Al₃BP₃As (Pmm2), +1% biaxial strain parallel to (001) by PBEsol -> E(ε) − E(0) 1.666 meV per atom, mean in-plane stress σ_∥ (positive = tensile) 1.450 GPa
SrVF₆ (R3̄m), +2% biaxial strain parallel to (112̄0) by SevenNet-l3i5+D3(BJ) (machine-learned potential) -> E(ε) − E(0) 1.869 meV per atom, mean in-plane stress σ_∥ (positive = tensile) 1.042 GPa